Calculated properties

We ran rev-vdW-DF2 on hexagonal TiWP$_2$Cl$_2$ (P-6m2, no. 187) and found that its crystal density is 5.840 g/cm^3, its average nearest-neighbor distance is 2.537 Å, its unit-cell parameter a is 3.002 Å, its unit cell dimension c is 13.28 Å and its average nearest-neighbor distance at the 6-coordinate Ti site is 2.540 Å.
When tetragonal SiPt (I-4m2, no. 119) is calculated with PBEsol, the crystal density is 12.09 g/cm^3, the average nearest-neighbor distance is 2.467 Å, the unit-cell parameter a is 4.742 Å, the unit cell dimension c is 2.727 Å and the average nearest-neighbor distance at the 6-coordinate Pt site is 2.554 Å. When SiPt (MnP type, Pnma) is measured, the density is 12.394 g/cm³ (X-ray density).
When InAl2BN4 (Cm) is calculated with PBE, the crystal density is 4.625 g/cm^3, the average nearest-neighbor distance is 1.774 Å, the unit-cell parameter a is 11.15 Å, the b is 3.104 Å, the unit cell dimension c is 5.467 Å and the angle β between the conventional lattice vectors a and c is 116.6 degrees.
When cubic GeCO$_4$ (F-43m, no. 216) is calculated with PBE, the crystal density is 2.698 g/cm^3, the average nearest-neighbor distance is 1.435 Å, the unit-cell parameter a is 7.153 Å and the average nearest-neighbor distance at the 4-coordinate C site is 1.378 Å.
When hexagonal tantalum(IV) carbide (P6$_3$mc, no. 186) (started as P63mc (form 2)) is calculated with PBEsol, the crystal density is 11.69 g/cm^3, the average nearest-neighbor distance is 2.063 Å, the unit-cell parameter a is 3.396 Å, the unit cell dimension c is 10.98 Å and the minimum nearest-neighbour distance for Ta is 2.054 Å. Experiment gives TaC (NaCl type, Fm-3m) a density of 14.5 g/cm³ (X-ray density).
We ran PBEsol on Hf4TiO10 (C2/m) and found that its crystal density is 9.930 g/cm^3, its average nearest-neighbor distance is 2.122 Å, its unit-cell parameter a is 11.66 Å, its b is 3.529 Å, its unit cell dimension c is 8.595 Å and its angle β between the conventional lattice vectors a and c is 119.4 degrees.
When CsCl-type CdSc is calculated with PBEsol, the crystal density is 6.169 g/cm^3, the average nearest-neighbor distance is 3.019 Å, the unit-cell parameter a is 3.486 Å and the average nearest-neighbor distance at the 12-coordinate Sc site is 3.175 Å. Experimentally, CdSc (Pm-3m) has a = 3.513 Å (CsCl type, 298 K).
We ran PBE on orthorhombic intermetallic TiWCu$_3$Ni$_3$ (Pmm2, no. 25) and found that its crystal density is 9.796 g/cm^3, its average nearest-neighbor distance is 2.522 Å, its unit-cell parameter a is 4.259 Å, its b is 4.352 Å, its unit cell dimension c is 5.474 Å and its average nearest-neighbor distance at the 12-coordinate Cu site is 2.666 Å.